DFT (PBE) run on SnBiSbS4 (I-4m2), at 1 GPa finished: change in volume = -1.881 %
DFT (PBEsol) run on TiSnSe4, sheet finished: density of states within about 0.2 eV of the Fermi level = 0.204 states/eV per atom
DFT-LDA run on ScBP₂ (P3m1) finished: density of states within about 0.4 eV of the Fermi level = 0.420 states/eV per atom
SCAN run on ordered InAs₀.₇₅P₀.₂₅ (P4̄3m) finished: formation energy = -0.32 eV per atom
DFT-LDA run on EuAgBi (P6₃/mmc) finished: largest spin moment on one atom = 6.732 μB
r2SCAN meta-GGA run on Pb₂NiWO₆ (Fm3̄m), -2% uniaxial strain along [001] finished: electron effective mass = 2.08 electron masses
GFN1-xTB (tight binding) run on ordered In₀.₅Ga₁.₅O₃ (Cm), +3% biaxial strain in the (001) plane finished: volume = 12.4 Å³ per atom
MACE-MPA-0 (machine-learned potential) run on TaNbAsP (Pc), -1.6% biaxial strain in the (010) plane finished: energy relative to the unstrained cell = 12.18 meV/atom, mean in-plane stress, positive in tension = -7.760 GPa